First-principles data

[r²SCAN+rVV10] RbKSiSe₃ (C2/m): mean atomic volume = 31 Å³ per atom
[r2SCAN] La₅Co₆ (Cmmm): formation energy from the elements = 0.0 eV/atom